Simulation summary

r2SCAN on HSE06 geometries predicts that a complex of a Mg-on-Si substitution and a P-on-C substitution in 4H-SiC [P63mc, hexagonal] (4H polytype, charge +1, spin 1, on the quasi-cubic site of C and the quasi-cubic site of Si, about Cs symmetry, nucleus: C with 4 Si at 1.87 to 1.90 Å, 2.85 Å from the atom with the most spin, mean of 2 alike) (remark: in a test radical the isotropic part was over 25% off the all-electron value) has an isotropic ¹³C hyperfine coupling a of 7.12 MHz and an axial ¹³C hyperfine coupling b (A∥ = a + 2b) of 2.97 MHz. r2SCAN on HSE06 geometries predicts that B on C's site next to Mg on C's site in C [Fd-3m] (charge 0, spin 1/2, about Cs symmetry, nucleus: C with 3 C at 1.48 to 1.50 Å and 1 Mg at 1.87 Å, 2.92 Å from the atom with the most spin, mean of 2 alike) (remark: in a test radical the isotropic part was over 25% off the all-electron value) has an isotropic ¹³C hyperfine coupling a of 20.1 MHz and an axial ¹³C hyperfine coupling b (A∥ = a + 2b) of 11.6 MHz.